When a pair of B20-CoSi(001) leads joined through 15.6 × 10¹⁴ atoms cm⁻² of oxygen (written bottom/top, parallel close-packed rows) is calculated with r²SCAN + Landauer transport (remark: this method missed its lab check on sharp joins of pure metals; an idealized interface; sensitive to the cell, as the crystal has few channels; a lower structure may exist), the specific resistance is 353 fΩ m², the average probability of electron reflection is 95.9 % and the conductance per area from the Landauer formula is 0.002715 ×10¹⁵ S/m².

We ran PBE0-D3(BJ)//ωB97X-D3(BJ) on the gas-phase dissociative electron attachment e⁻ + tBuCHO → (CH3)2CCHO + CH3⁻ (parent molecule: 2,2-dimethylpropanal) (remark: not checked against measurements) and found that its thermodynamic threshold energy at 0 K is 3.03 eV.

When Si-Si bond oxidation by H2O2 in water (silicon cluster model Si(OH)3-SiH3) (stepwise oxidation mechanism, 4 additional explicit waters, etchant concentration 1 mol/L) is calculated with r²SCAN-D4/SMD//B3LYP-D4 (remark: this method missed its lab check), the overall free-energy barrier ΔG‡ (25 °C, largest climb from the reactants or any earlier minimum) is 53.8 kJ/mol and the log10 of the reaction rate per bond in 1/s from the Eyring equation at 25 °C with 1 M etchant is 3.4.

When O_N–Mg_Si in beta-Si3N4 (charge +1, spin 1, on the N site with 3 Si at a mean 1.74 Å, about C1 symmetry, nucleus: Si with 4 N at 1.71 to 1.74 Å, 4.12 Å from the atom with the most spin) is calculated with HSE06 (remark: the isotropic part lacks core polarization), the ²⁹Si A-tensor principal component of least magnitude is 12.9 MHz, the ²⁹Si hyperfine parameter A_2 (principal values ordered by magnitude) is 13.3 MHz and the largest-magnitude principal value of the ²⁹Si hyperfine tensor is 13.8 MHz.

We ran DD-RSH-CAM on B_i in cubic TiSrO3 [Pm-3m] and found that its r_min(B–O), charge state q = +3 is 1.35 Å.

When the reaction Zr* + 4 F* + 4 Hacac(g) → Zr vacancy + Zr(acac)4(g) + 4 HF(g) at a top Zr atom (originally bonded to already come out onto the surface, 6.4 Å from its site, and has 6 F) on m-ZrO2(-111) fluorinated to 18.0 F per nm² (for a reconstructed variant of the surface, lateral cell area 1.33 nm²) is calculated with rev-vdW-DF2//r²SCAN+rVV10 (remark: r2SCAN+rVV10 missed its lab check on which materials etch; the surface has many rebuilt forms, and lower ones may exist; the surface is metastable, as it has a lower form), the overall reaction energy, normalized per atom removed is 2.45 eV.

We ran RPBE//r²SCAN+rVV10 on the reaction Hf(NEtMe)4 → Hf(NEtMe)3* + NEtMe* (Hf(NEtMe)4 = tetrakis(ethylmethylamido)hafnium) on W(110), with half a layer of O in threefold hollows (2×1) (1.13 nm² cell) (remark: not checked against measurements) and found that its ΔE_r for forming the adsorbed products from the non-interacting reactants is 0.59 eV.

When a Ga atom (bonded to 4 O; to 5 O without the defect; 3.24 Å from the defect) at interstitial H (charge -1; as H on metal; nearest metals Ga at 1.6 Å, Ga at 2.1 Å, Ga at 2.9 Å, Zn at 3.1 Å and Zn at 3.2 Å) in amorphous Ga-Zn-O with Ga:Zn = 2:1 is calculated with r2SCAN (remark: not checked against measurements; a learned potential made the glass; usually not the lowest form at this charge; includes a lasting rearrangement of the glass; without the cell's charged background, about 0.2 eV higher per unit of positive charge; with the core hole its sign may differ), the initial-state Ga 1s core-level binding energy shift relative to the Ga average in the defect-free film is 0.12 eV and the initial-state Ga 1s core-level binding energy shift relative to the same atom in the defect-free structure is 0.01 eV.

We ran r²SCAN on r²SCAN+rVV10 geometries on a surface Ni atom (bonded to 6 Si; 2.0 Å below the surface's top heavy atom; one of 4 alike) of clean (010)-oriented NiSi surface (Pnma convention, b shorter than a and c) (remark: the thin slab distorts; the surface is metastable, as it has a lower form) and found that its Ni Bader charge (ground state) is -0.71 e and its Bader atomic charge q(Ni) in the core-hole final state, hole charge counted is -0.23 e.

We ran PBEsol on Ru impurity at the Σ5 (310)[001] symmetric tilt grain boundary in face-centered cubic Rh (Γ = 1/0.91 atoms/nm²) (remark: the same calculation in r2SCAN missed its lab check) and found that its min E_seg vs. substitutional solute in bulk Rh (E_seg < 0: segregation favored) is -0.09 eV.

We ran r²SCAN ΔSCF on an O atom (of a hydroxyl; neighbours Zn at 1.97 Å (which has 5 O), In at 2.14 Å (6 O); H at 0.978 Å; 0.98 Å from the defect) at interstitial H (charge -1; as a hydroxyl; nearest metals Zn at 2.5 Å, In at 2.7 Å, In at 2.9 Å, Zn at 3.0 Å and In at 3.4 Å) in amorphous InGaZnO4 of low density (5.24 g/cm³) (remark: a learned potential made the glass; the structure isn't a minimum in HSE06; it may ionize in a larger cell; metals trap two of the electrons, and in HSE06 such forms are almost never as stable as charge +1; without the cell's charged background, about 0.2 eV higher per unit of positive charge) and found that its XPS chemical shift ΔE_b of the O 1s level relative to its mean in the defect-free film is 0.05 eV.

When an O atom (bonded to 3 In; 2.92 Å from the defect) at interstitial H (charge -1; as H on metal; nearest metals Ga at 1.6 Å, In at 2.5 Å, In at 2.7 Å, Ga at 3.2 Å and Ga at 3.3 Å) in amorphous In-Ga-Zn oxide (In:Ga:Zn = 3:2:1) is calculated with LAK on r²SCAN geometries (remark: such values missed their lab check; a learned potential made the glass; usually not the lowest form at this charge; includes a lasting rearrangement of the glass), the oxygen-17 quadrupolar coupling C_Q is 5.80 MHz.

When gaseous GaH3 (name: gallium trihydride) is calculated with binary-encounter-Bethe (BEB) theory on Hartree-Fock orbitals with an ωB97M-V threshold (remark: not checked against measurements), the total cross section for ionization by electron impact at 100 eV is 4.30 Å², the total cross section for ionization by electron impact at 200 eV is 3.42 Å², the total cross section for ionization by electron impact at 500 eV is 2.14 Å² and the total cross section for ionization by electron impact at 1000 eV is 1.37 Å².

We ran HSE06 on r²SCAN+rVV10 geometries on wurtzite-structure Ga0.75Sc0.25N with 2.08% of its cation sites occupied by Gd (fully relaxed, one Ga35Sc12GdN48 SQS, lowest unconstrained polarization switching pathway found for 48 f.u.) (remark: not checked against measurements) and found that its polarisation switching barrier is 86.7 meV per formula unit.

We ran ωB97M-V//ωB97X-D3(BJ) on the separation of gas-phase Li(OAc) into neutral Li and OAc fragments (remark: not checked against measurements) and found that its bond dissociation energy at 0 K is 5.27 eV.

When ZrO2:Ni (Pca2₁, 6.25% cation-site substitution, 3.12% of O sites vacant for charge balance) (σ = 0, Zr30Ni2O62 SQS (one configuration), monodomain, direction 1 = longest axis, direction 3 = +P defined from the fluorite structure) is calculated with r²SCAN+rVV10 (remark: not checked against measurements), the C44 is 69 GPa, the C55 is 67 GPa and the C66 is 89 GPa.